{"compound": "Ba2LaTaO6", "space_group": "Pmm2", "method": "GGA-PBEsol", "computed bandgap energy [eV]": 2.9}
{"compound": "Mg3ZnO4", "space_group": "P4/mmm", "system": "-3.6% uniaxial strain along [001]", "method": "GW (G₀W₀@PBE)", "computed bandgap energy [eV]": 4.7}
{"compound": "CrMnPGe", "space_group": "Cm", "system": "-3% uniaxial strain along [100]", "method": "LAK", "remark": "doubtful", "computed bandgap energy [eV]": 0.0}
{"compound": "anti-CdI2-type ditungsten carbide", "system": "-0.8% biaxial strain in the (0001) plane", "method": "GGA-PBEsol", "computed bandgap energy [eV]": 0.0, "experiment": "unstrained W2C (orthorhombic, Pbcn): band gap 0 eV (metallic, no gap)"}